DFT results

compound, space group, method, lowest optical phonon frequency at Γ (imaginary shown as negative) [cm^-1]
Li2Mg2CO, R3m, PBEsol, 142.3
Hg5S3Se2, "R3m, rhombohedral", MACE-MPA-0 (machine-learned potential), 16.47